Simulation summary

r²SCAN gives HgCuNaGeS₄ in C2, No. 5 an energy of mixing from Na2HgGeS4 and Cu2HgGeS4 in the I-42m structure of 16.71 meV/atom.